| Crystal | Symmetry | Case | Functional | Remark | Result |
|---|---|---|---|---|---|
| Cu4InGaAl2S8 | Amm2 | +2% uniaxial strain along [100] | GGA-PBEsol | - | average electron effective mass 0.15 m0 |
| SnHf<sub>2</sub>S<sub>2</sub>Se<sub>4</sub> | P3m1 | in the SnPt<sub>2</sub>S<sub>2</sub>Se<sub>4</sub> lattice | rev-vdW-DF2 | - | electronic density of states near the Fermi level (within about 0.2 eV) 0.090 states/eV per atom |
| Mn<sub>2</sub>GaS<sub>4</sub> | Fd-3m | - | GGA-PBEsol | not the ground state; doubtful: the run may have ended in a false, metastable or unconverged electronic or spin state | Voigt–Reuss–Hill shear modulus 25.53 GPa; E<sub>VRH</sub> 21.33 GPa; elastic stiffness coefficient c<sub>11</sub> 22.06 GPa; elastic stiffness coefficient c<sub>12</sub> -6.10 GPa |
| PbSb2O6 | P-31m | +0.75% uniaxial strain along [1-100] | GGA-PBEsol | - | total (electronic + ionic) dielectric constant 16 |
| Ba3SrCu4O8 | Cm | +3% biaxial strain in the (010) plane, other dimensions held | r²SCAN | - | mean in-plane normal stress in the tension-positive convention 5.527 GPa |
| Ca5Cd4Sn | P4/mmm | - | HSE | - | V/N 29 Å³ per atom |
| Mg2CdZn2O5 | I-4m2 | - | r²SCAN | - | average electron effective mass 0.27 m0 |
| PbZnTe2 | R-3m | at 1.5 GPa | r²SCAN | - | V/N 28 Å³ per atom |
| Pt<sub>2</sub>CoRu<sub>5</sub>Al<sub>8</sub> | I4/mmm | +2% (100) biaxial strain | r²SCAN | - | V/N 14 Å³ per atom |
| Sc<sub>2</sub>Ni<sub>6</sub>B | Fm-3m | ε_[110] = +2.4%, uniaxial | r²SCAN | - | electronic density of states near the Fermi level (within about 0.2 eV) 0.592 states/eV per atom; E<sub>strain</sub> -0.465 meV/atom; stress along the uniaxial loading direction (positive for tension) 0.790 GPa |
| Au<sub>3</sub>AgBi<sub>2</sub>In<sub>2</sub> | Cm | - | MS0 | doubtful: it includes the strain energy of another functional's geometry | total energy with respect to the Pmmm-ordered phase -90.16 meV/atom |
| MgHgGe<sub>2</sub>As<sub>4</sub> | I-4 | - | GAM | - | lowest q = 0 optical phonon frequency ν<sub>opt</sub> (minus sign if imaginary) 43.69 1/cm |
| LiAuBr2 | R-3m | - | rVV10 | - | reciprocal of the direction-averaged inverse hole effective mass 1.266 m0 |
| ZrNb<sub>3</sub>Fe | R3m | - | MS-PBEl | doubtful: it includes the strain energy of another functional's geometry | formation enthalpy 0.1 eV/atom |
| B<sub>5</sub>AlN<sub>4</sub>P<sub>2</sub> | R3 | - | r²SCAN | - | a 4.948 Å; c-axis length 15.20 Å; ρ 3.076 g/cm^3; nearest-neighbor distance averaged over all atoms 1.623 Å |
| wurtzite HgS | P63mc | - | r²SCAN | - | Voigt–Reuss–Hill shear modulus 14.71 GPa; E<sub>VRH</sub> 40.68 GPa; elastic stiffness coefficient c<sub>11</sub> 78.70 GPa; elastic stiffness coefficient c<sub>12</sub> 51.07 GPa; elastic stiffness coefficient c<sub>13</sub> 42.45 GPa; elastic stiffness coefficient c<sub>33</sub> 89.86 GPa |
| Cr<sub>2</sub>OTeCl<sub>2</sub> | Pmmn | pressurized to 1 GPa | r2SCAN+rVV10 | - | a 3.179 Å; b lattice parameter 5.331 Å; c-axis length 13.98 Å; ρ 4.465 g/cm^3; nearest-neighbor distance averaged over all atoms 2.264 Å |
| Hf<sub>3</sub>Ta<sub>2</sub>SbN<sub>6</sub> | P3m1 | in the Hf<sub>3</sub>Ta<sub>2</sub>WN<sub>6</sub> lattice | AM05 | - | electronic density of states near the Fermi level (within about 0.4 eV) 0.247 states/eV per atom |
| Sc<sub>6</sub>GeTe<sub>4</sub>S | C2/m | - | DFT-LDA | - | computed electronic band gap 0.0 eV |
| Ti<sub>6</sub>MoCo<sub>5</sub> | Immm | - | EAM (force field) | - | Voigt–Reuss–Hill shear modulus 34.25 GPa; E<sub>VRH</sub> 94.29 GPa; ν (Hill average) 0.377; longitudinal acoustic velocity (polycrystalline average) 5.215 km s⁻¹; polycrystalline transverse sound velocity 2.320 km s⁻¹; θ<sub>D</sub> from elastic constants 317.9 K |
| B2 MnPd | Pm-3m | - | MS1 | not the ground state; doubtful | mean magnitude of the group velocity on the Fermi surface 5.393 10⁵ m/s |
| Zr5SSe9 | P3m1 | - | TASK | - | computed direct band gap 1.600 eV |
| CaMnRuGe2 | I-4m2 | spins up-up-down | r²SCAN | - | electronic density of states near the Fermi level (within about 0.4 eV) 0.527 states/eV per atom; spin polarisation near the Fermi level -2.91 %; largest atomic spin magnetic moment 3.197 μB; energy relative to the ferromagnetically initialized state 158.5 meV per Mn atom |
| SrCaPb<sub>4</sub>O<sub>10</sub> | P1 | - | r²SCAN | - | formation enthalpy -1.6 eV/atom |
| ZrCrSi4C6 | Pmm2 | - | r²SCAN | - | total magnetic moment per atom 0.2 Bohr magnetons per atom |
| SrPtAu<sub>4</sub> | P-6m2 | - | r²SCAN | - | formation enthalpy -0.5 eV/atom |
| PbSn4ZnSe6 | P2/m | - | r²SCAN | - | V/N 27 Å³ per atom |
| Ag<sub>2</sub>AlH<sub>5</sub> | P4/mmm | in the Na<sub>2</sub>AlH<sub>5</sub> lattice | PBEsol+SOC | - | electronic density of states near the Fermi level (within about 0.2 eV) 0.069 states/eV per atom |
| Au<sub>7</sub>Al | P-1 | - | GGA-PBEsol | - | electronic density of states near the Fermi level (within about 0.2 eV) 0.273 states/eV per atom |
| HgSbP | R3m | in the HgAsP lattice | HISS+SOC | doubtful: it relaxed to a cell whose proportions differ from the given one's by over 8% | computed direct band gap 1.377 eV |
| Ca<sub>3</sub>Al<sub>2</sub>In<sub>4</sub> | C2/m | - | PET-OMAD-S (machine-learned potential) | - | Voigt–Reuss–Hill shear modulus 29.35 GPa; E<sub>VRH</sub> 72.00 GPa; ν (Hill average) 0.227; longitudinal acoustic velocity (polycrystalline average) 4.165 km s⁻¹; polycrystalline transverse sound velocity 2.477 km s⁻¹; θ<sub>D</sub> from elastic constants 281.4 K |
| La<sub>3</sub>LuSc<sub>2</sub>O<sub>9</sub> | P3m1 | - | HSE06+BSE | - | 589 nm refractive index with excitonic contributions included 2.136 |